SmMn2Si2 in I4/mmm, -3% biaxial strain in the (001) plane, other dimensions held | GGA-PBEsol | average distance from each atom to its closest neighbor: 2.438 Å | shortest Mn–neighbor distance in the first coordination shell: 2.313 Å | maximum distance from Mn to its first-shell neighbors: 2.313 Å